DFT results

InGaNSb in Cm by GGA-PBE -> E_form 0.4 eV per atom
ordered Rb₀.₅K₀.₅Cl in P4/mmm, under uniaxial strain of +0.5% in the [100] direction by r²SCAN -> strain-induced change in total energy 0.047 meV atom⁻¹, σ (uniaxial, tension positive) 0.087 GPa
Lu₂ZnS₄ in Fd3̄m by GGA-PBEsol -> E_form -1.7 eV per atom
SrLaInO₄ in I4mm by GGA-PBEsol -> electron effective mass 0.70 m_e
spinel Si₃N₄ by PBE+D3(BJ) -> mean high-frequency relative permittivity 5.242, long-wavelength index of refraction (isotropic average) 2.289, birefringence Δn (n_e − n_o) 0.000 [observed: Si3N4 (amorphous): refractive index 2.05 (infrared); Si3N4 (phase not stated): electronic permittivity 4]
Zn7S4Se3 in R3m, +1.5% biaxial strain in the (0001) plane, other dimensions held by GGA-PBEsol -> strain-induced change in total energy 4.320 meV atom⁻¹, average in-plane normal stress (+ tensile, − compressive) 2.481 GPa
TaVSe₅ in Pm, under biaxial strain of -1% in the (001) plane by PBE+D3(BJ) -> atomic volume 27 Å³/atom
ordered NiSi₀.₂₅Ge₀.₇₅ in Pm, under biaxial strain of +2% in the (100) plane by GGA-PBEsol -> longest Ge bond length in the first coordination shell 2.820 Å, (100) out-of-plane strain -1.886 %
RbCdF₃ in Pm3̄m, under biaxial strain of -2.25% in the (110) plane by GGA-PBE -> lowest Γ-point phonon frequency excluding acoustic modes (imaginary reported as negative) 47.01 cm⁻¹, mean high-frequency relative permittivity 2.398, long-wavelength index of refraction (isotropic average) 1.549
Ru₃Co in Imm2, under uniaxial strain of +1.5% in the [010] direction by GGA-PBEsol -> average DOS within approximately ±0.2 eV of the Fermi level 1.058 states/eV per atom, Fermi velocity averaged over the Fermi surface 3.941 10⁵ m/s, electron spin polarization in an energy window around E_F 4.79 %, highest spin moment of any atom 0.719 Bohr magnetons, strain-induced change in total energy 4.519 meV atom⁻¹, σ (uniaxial, tension positive) 7.771 GPa
ordered Sn₀.₅Ge₀.₅O₂ in P2/c, under biaxial strain of -3.6% in the (100) plane by PET-OMAD-S (machine-learned potential) -> atomic volume 10 Å³/atom
CoSe₂ in Pa3̄, at the lattice parameters of CoTe₂ by GGA-PBEsol -> mean NN distance 2.562 Å, average nearest-neighbor distance at the 3-coordinate Se site 2.580 Å